{"compound": "Ta2O5", "space_group": "Cmmm, orthorhombic", "system": "ruthenium incorporated on the tantalum sublattice (RuTa), 1 in 8", "method": "r2SCAN", "cell spin magnetic moment [μB]": 3}
{"compound": "FePtNi2", "space_group": "I-4m2", "system": "(100) surface, 3.6 Å film", "method": "r²SCAN+rVV10", "vacuum work function [eV]": 4.93}